Computed values

Formula	Symmetry	Case	Functional	Solution energy of Be relative to its pure element [eV]	Solution energy of Be at the solubility limit [eV]	ΔV_rel(Be) [Å3]
C₃Zr₄	C2/m	dilute Be dopant	DFT-r2SCAN	0.34	0.61	7.5
Fe3Ir2	C2/m	dilute Be solute	DFT-r2SCAN	-0.28	0.61	-2.5
IrB2	Pmmn	dilute Be solute	DFT-r2SCAN	-0.66	0.58	1.5
C₂Hf₂Nb	C2/c	dilute Be dopant	DFT-r2SCAN	1.48	1.90	5.0